Computed values

| Compound | Theory | Remark | per-path rate constant for adatom exchange with a surface atom at 25 °C [s⁻¹] | per-path rate constant for adatom exchange with a surface atom at 100 °C [s⁻¹] | per-path rate constant for adatom exchange with a surface atom at 250 °C [s⁻¹] | per-path rate constant for adatom exchange with a surface atom at 400 °C [s⁻¹] |
|---|---|---|---|---|---|---|
| single Ru adatom on Al-substituted Cu(100) (Al in 1/4 of the top layer) | transition-state theory on r²SCAN+rVV10 | not checked against measurements; the added element's arrangement is assumed; the prefactor is assumed, and may be tenfold off | 0.00023 | 0.41 | 2100 | 230000 |
| a single Mo adatom on Mo(110) with Ag in a quarter of its top layer | transition-state theory on r²SCAN+rVV10 | not checked against measurements; the added element's arrangement is assumed; the prefactor is assumed, and may be tenfold off | 8.3e-13 | 8.6e-08 | 0.045 | 67 |